Simulation summary

Formula; Space group; Theory; Remark; Result; experiment
cubic perovskite KMgF₃; -; PBE0; -; highest phonon at Γ with LO-TO splitting 546 cm⁻¹; -
hexagonal close-packed Zn; -; PET-MAD, harmonic, on a structure that the potential relaxed and DFT didn't; the same as without the splitting, since it has no polar mode; highest phonon at Γ with LO-TO splitting 113 cm⁻¹; -
rhombohedral CrBr₃; -; BLYP; it relaxed far from the starting structure; highest phonon at Γ with LO-TO splitting 278 cm⁻¹; -
rock-salt EuSe; -; optB86b-vdW; the same as without the splitting, since it is a metal in optB86b-vdW; highest phonon at Γ with LO-TO splitting 146 cm⁻¹; zone-centre LO phonon = 182 cm⁻¹ (cubic, 300 K, IR measurement)
Ba₂YCu₃O₇; Pmmm, no. 47; PBE+D3; the same as without the splitting, since it is a metal in PBE+D3; highest phonon at Γ with LO-TO splitting 576 cm⁻¹; -
Cu3N; Pm-3m; HSE06; -; "highest phonon at Γ with LO-TO splitting 674 cm⁻¹; LO phonon at Γ 674 cm⁻¹"; -
berndtite (SnS₂); P-3m1, no. 164; PBE; -; highest phonon at Γ with LO-TO splitting 343 cm⁻¹; -
B2 TlCl; -; r2SCANh; -; "highest phonon at Γ with LO-TO splitting 163 cm⁻¹; LO phonon at Γ 163 cm⁻¹"; zone-centre LO phonon = 158 cm⁻¹ (infrared reflectivity oscillator fit)
AlB2-type MgB₂; -; PBE0; the same as without the splitting, since it is a metal in PBE0; highest phonon at Γ with LO-TO splitting 744 cm⁻¹; -
rock-salt CaSe; Fm-3m; PBEsol; -; "highest phonon at Γ with LO-TO splitting 260 cm⁻¹; LO phonon at Γ 260 cm⁻¹"; zone-centre LO phonon = 220 cm⁻¹
SiP2O7; Pa-3; r2SCAN; -; highest phonon at Γ with LO-TO splitting 1362 cm⁻¹; -
cubic BaZrO₃; Pm-3m, no. 221; PBE+D3; -; highest phonon at Γ with LO-TO splitting 682 cm⁻¹; -